Simulation summary

compound & system & method & remark & result \\
\hline
β-phase Si$_{3}$N$_{4}$ (0001) surface functionalized with NH$_{2}$ at 6.0 groups/nm² and NH at 6.0 groups/nm² & etch step (*N)2(*NH)SnF + HF(g) + H2O(g) → (*N)2SnF2···*NH2 + H2O(g) (HF adding across the Sn-N back bond (to *NH), with H2O as the proton's relay; Sn in place of the reacting Si atom), A$_{cell}$ = 1.50 nm² & r2SCAN+rVV10 & this method missed its lab check on barriers; a lower path may exist & ΔE‡ relative to the adsorbed reactants 1.01 eV \\
Si(110), with one H on each top Si atom & etch step (*Si)(*SiH)2SiBr + H2O(g) → (*Si)(*SiH)SiBr(OH) + *SiH2 (H2O breaking the Si-Si chain bond), 1.25 nm² cell & HSE06-D3(BJ)//r2SCAN+rVV10 with a ωB97M-V cluster correction & r2SCAN+rVV10 missed its lab check on barriers & ΔE‡ relative to the adsorbed reactants 2.78 eV; transition-state energy relative to the separated reactants 2.60 eV; reverse barrier 2.01 eV \\
α-cristobalite SiO$_{2}$(101) at a single-silanol coverage of 4.9 groups/nm² & etch step (*O)3Si(NH2) + HCl(g) → (*O)2SiCl(NH2) + *OH (HCl breaking the Si-O back bond), A$_{cell}$ = 1.63 nm² & HSE06-D3(BJ)//r2SCAN+rVV10 with a CCSD(T) cluster correction & r2SCAN+rVV10 missed its lab check on barriers; a higher saddle may lie on the way; a proton is already shared or passed in the adsorbed state & ΔE‡ relative to the adsorbed reactants 1.93 eV; effective activation energy E$_{a}$,eff (greatest rise from any state to any later state) 1.93 eV \\
2×1 (001) surface of Ge with its top layer made of Si and covered by H & reaction H* + H* → H2(g) (recombinative desorption) at neighbouring atoms of two dimers in one row (Si-H and Si-H), in-plane supercell area 2.56 nm² & RPBE//r2SCAN+rVV10 & r2SCAN+rVV10 missed its lab check on barriers & reaction barrier 2.11 eV; reverse barrier from the adsorbed products 0.03 eV; overall kinetic barrier for reaction and desorption (largest cumulative climb between any state and a later one) 2.11 eV \\
Ge(111) covered by 1 ML F (one per top Ge atom) & etch step (*Ge)3GeF + NH3(g) → (*Ge)3Ge(NH2) + HF(g) (NH3 replacing F), 1.25 nm² slab cell & RPBE//r2SCAN+rVV10 & r2SCAN+rVV10 missed its lab check on barriers; the saddle may be that of another motion & activation energy from an intermediate 0.49 eV; transition-state energy relative to the separated reactants 0.25 eV; reverse activation barrier relative to an intermediate 0.21 eV; overall barrier height with desorption, max(E$_{j}$ − E$_{i}$) for state j after state i 0.55 eV \\
otherwise clean (10$\bar{1}$0)-oriented GaN surface & reaction H* + H* → H2(g) (recombinative desorption) at two bonded surface atoms (B-H and N-H), in-plane supercell area 1.32 nm² & r2SCAN+rVV10 & this method missed its lab check on barriers & reaction barrier 2.03 eV; reverse barrier from the adsorbed products 1.34 eV \\
GaN(0001) surface with 3/4 ML NH$_{2}$ and 1/4 ML NH$_{3}$ atop the surface Ga atoms & etch step *Ga + *NH2 + HF(g) + H2O(g) → *Ga-F + H2O(g) + NH3(g) (HF turning NH2 into NH3, with H2O as the proton's relay), 1.05 nm² slab cell & rev-vdW-DF2//r2SCAN+rVV10 & not checked against measurements; the polar slab has an unscreened field & activation energy from an intermediate 1.49 eV; transition-state energy relative to the separated reactants 0.21 eV; reverse activation barrier relative to an intermediate 0.71 eV \\
SrTiO$_{3}$(001) (tetragonal phase, SrO termination, no adsorbates) & etch step CF3I(g) → CF3 (on 1 O and 2 Sr) + I (on 2 Sr), with the surface's Ti-O, Sr-O and Sr-O parted (CF3I breaking its C-I bond), 1.21 nm² slab cell & ωB97M-V//r2SCAN+rVV10 & not checked against measurements & intrinsic barrier from the adsorbed state 1.96 eV; transition-state energy relative to the separated reactants 1.16 eV; reverse barrier 4.92 eV \\
monoclinic HfO$_{2}$($\bar{1}$11) with hydroxyl coverages of 2.3 OH/nm² (terminal) and 2.3 OH/nm² (bridging) & reaction O-AlMeCl* + H2O → O-AlCl(OH)* + CH4 (co-reactant's ligand exchange; following O-H* + AlMe2Cl → O-AlMeCl* + CH4; the grafted Al is bonded to one O and one OH of the surface), in-plane supercell area 1.31 nm² & ωB97M-V//r2SCAN+rVV10 & r2SCAN+rVV10 missed its lab check on barriers; a higher saddle may lie on the way; a lower path may exist; the barrier may be largely the molecule's release from another site & forward reaction barrier from the adsorbed state 1.97 eV; transition-state energy relative to the separated reactants 0.54 eV; reverse barrier from the adsorbed products 2.24 eV \\
amorphous-phase GeSe & reaction Ge-Ge + H2S → Ge-SH + H-Ge of one molecule with one Ge-Ge bond, at the bond with the most stable TS found & rev-vdW-DF2 on r2SCAN+rVV10 geometries & barely checked against measurements; a learned potential made the glass; probably about 0.2 eV too low, to judge by coupled cluster on molecules & activation energy relative to the molecule's lowest-energy state next to the bond 0.52 eV \\
a-Al$_{2}$O$_{3}$ surface, F surface density 7.2 nm⁻² & ligand transfer F* + Zn(CH3)2 → CH3* + ZnF(CH3), which hands CH3 to a top Al atom (originally bonded to 2 O and 2 F), 1.11 nm² slab cell & rev-vdW-DF2//r2SCAN+rVV10 & r2SCAN+rVV10 missed its lab check on barriers; one patch of a glass that a learned potential made; the surface is metastable, as it has a lower form & intrinsic barrier from the adsorbed state 0.54 eV; transition-state energy relative to the separated reactants 0.10 eV; reverse barrier from the adsorbed products 0.86 eV \\
AlN(10$\bar{1}$0), outermost Al atoms each bonded to one OH, outermost N atoms each bonded to one H & reaction O-H* + Ti(NMe2)4 → O-Ti(NMe2)3* + HNMe2 (first ligand exchange), in-plane supercell area 0.93 nm² & r2SCAN+rVV10 & this method missed its lab check on barriers; a lower path may exist & forward reaction barrier from the adsorbed state 0.13 eV; transition-state energy relative to the separated reactants -0.93 eV; overall kinetic barrier for reaction and desorption (largest cumulative climb between any state and a later one) 0.13 eV \\
otherwise H-covered C(001)-2×1 (diamond) & reaction C2H2(g) → C2H2* (addition to dangling bonds; one C atom bonds to the bare site) at a bare C atom, H on an adjacent C, 1.01 nm² surface cell & ωB97M-V//r2SCAN+rVV10 & r2SCAN+rVV10 missed its lab check on barriers & forward reaction barrier from the adsorbed state 0.31 eV; transition-state energy relative to the separated reactants 0.07 eV; reverse barrier 1.52 eV \\
bare InP(110) & reaction MeOH → OMe* + H* (dissociative adsorption), 1.47 nm² cell & RPBE//r2SCAN+rVV10 & r2SCAN+rVV10 missed its lab check on barriers & forward reaction barrier from the adsorbed state 1.39 eV; transition-state energy relative to the separated reactants 0.98 eV; reverse barrier 0.93 eV \\